First-principles data

Formula; Space group; System; experiment; Method; Result
MnCu4C2S2; P1, no. 1; -; -; r2SCAN+rVV10; "ρ 5.15 g/cm^3; energy relative to competing phases 76 meV/atom; cohesive energy 4.86 eV/atom; Fermi-level density of states 0.10 per eV per atom"
Mg3CoNiAl; F-43m, no. 216; -; -; DFT-r2SCAN; "ρ 3.77 g/cm^3; energy relative to competing phases 44 meV/atom; cohesive energy 3.22 eV/atom; Fermi-level density of states 0.36 per eV per atom"
YGe3N3; P1, no. 1; -; -; DFT-r2SCAN; "ρ 5.27 g/cm^3; energy relative to competing phases 85 meV/atom; cohesive energy 4.86 eV/atom"
Cu3PdSbSe5; P-1; -; -; r2SCAN+rVV10; "ρ 6.47 g/cm^3; energy relative to competing phases 41 meV/atom; cohesive energy 3.54 eV/atom; Fermi-level density of states 0.33 per eV per atom"
YIn3O3; P4/nmm, no. 129; -; -; DFT-r2SCAN; "ρ 6.67 g/cm^3; energy relative to competing phases 256 meV/atom; cohesive energy 4.62 eV/atom; Fermi-level density of states 0.18 per eV per atom"
Fe4CoBe20Al5; I-4, no. 82; -; -; DFT-PBEsol; "ρ 3.77 g/cm^3; energy relative to competing phases 0 meV/atom; Fermi-level density of states 0.57 per eV per atom"
WS4; P4/mcc, no. 124; -; -; r2SCAN+rVV10; "ρ 5.71 g/cm^3; energy relative to competing phases 314 meV/atom; cohesive energy 4.38 eV/atom; Fermi-level density of states 0.24 per eV per atom"
MgIn2Sb2; R-3m; -; -; r2SCAN+rVV10; "ρ 5.56 g/cm^3; energy relative to competing phases 73 meV/atom; cohesive energy 2.74 eV/atom; Fermi-level density of states 0.12 per eV per atom"
CuIn2GeO6; C2/c, no. 15; -; -; DFT-r2SCAN; "ρ 6.20 g/cm^3; energy relative to competing phases 14 meV/atom; cohesive energy 4.58 eV/atom"
MgZn2Be2Te5; C2, no. 5; -; -; r2SCAN+rVV10; "ρ 5.06 g/cm^3; energy relative to competing phases 24 meV/atom; cohesive energy 3.13 eV/atom"
FeCoB; Ima2, no. 46; -; -; DFT-r2SCAN; "ρ 7.85 g/cm^3; cohesive energy 5.43 eV/atom; Fermi-level density of states 0.485 per eV per atom"
Fe3Al4Si; C2/c; -; -; DFT-r2SCAN; "ρ 4.86 g/cm^3; energy relative to competing phases 235 meV/atom; cohesive energy 4.16 eV/atom; Fermi-level density of states 0.36 per eV per atom"
NdInSiO5; P21/c, no. 14; spin polarisation off; -; DFT-r2SCAN; ρ 6.01 g/cm^3
BaCuO2; Cmcm, no. 63; -; -; r2SCAN+U; "ρ 5.37 g/cm^3; energy relative to competing phases 33 meV/atom"
SbO2; Cc, no. 9; -; "SbO2 (cervantite, Pna21): density = 6.5 g/cm³ (typical value for natural mineral); SbO2 (phase not stated): cohesive energy = 4.1853 eV per atom (0 K)"; DFT-r2SCAN; "ρ 4.73 g/cm^3; energy relative to competing phases 188 meV/atom; cohesive energy 4.05 eV/atom"
SnGe2; P-1, no. 2; -; -; DFT-r2SCAN; "ρ 5.47 g/cm^3; energy relative to competing phases 29 meV/atom; cohesive energy 3.64 eV/atom; Fermi-level density of states 0.00 per eV per atom"
W2Be2C3; P63/mmc; -; -; DFT-r2SCAN; "ρ 11.46 g/cm^3; energy relative to competing phases 11 meV/atom; cohesive energy 6.84 eV/atom; Fermi-level density of states 0.07 per eV per atom"
BaSn2Sb2; R-3m, no. 166; -; -; r2SCAN+rVV10; "ρ 6.05 g/cm^3; energy relative to competing phases 2 meV/atom; cohesive energy 3.49 eV/atom; Fermi-level density of states 0.01 per eV per atom"
Zr2TaCu2C3; I4/mmm; -; -; DFT-r2SCAN; "ρ 8.78 g/cm^3; cohesive energy 6.83 eV/atom; Fermi-level density of states 0.289 per eV per atom"
KZn2O2F; Cmc21; -; -; DFT-r2SCAN; "ρ 4.08 g/cm^3; cohesive energy 3.64 eV/atom"
FeRu; R-3m; -; -; DFT-r2SCAN; "ρ 10.05 g/cm^3; energy relative to competing phases 154 meV/atom; cohesive energy 5.33 eV/atom; Fermi-level density of states 0.82 per eV per atom"
MnRu2; Cmcm, no. 63; -; -; DFT-PBEsol; "ρ 11.48 g/cm^3; energy relative to competing phases 20 meV/atom; Fermi-level density of states 0.93 per eV per atom"
ScCu3; Pm-3m, no. 221; -; -; DFT-r2SCAN; "ρ 6.85 g/cm^3; cohesive energy 3.95 eV/atom; Fermi-level density of states 0.61 per eV per atom"
AlO(NO3); P63/m, no. 176; -; -; DFT-r2SCAN; "ρ 1.87 g/cm^3; energy relative to competing phases 47 meV/atom; cohesive energy 4.71 eV/atom"